tetragonal Ba2CaZn3Ge4 (P-4m2, No. 115) | r2SCAN | volume-normalized absorption cross section of a small nanosphere in water (400–700 nm): 14 μm²/μm³ | volume-normalized absorption cross section of a small nanosphere in water (700–1350 nm): 6.9 μm²/μm³
tetragonal Sc2VRu5B2 (P4/mbm, No. 127) | r2SCAN | volume-normalized absorption cross section of a small nanosphere in water (400–700 nm): 9.0 μm²/μm³ | volume-normalized absorption cross section of a small nanosphere in water (700–1350 nm): 4.8 μm²/μm³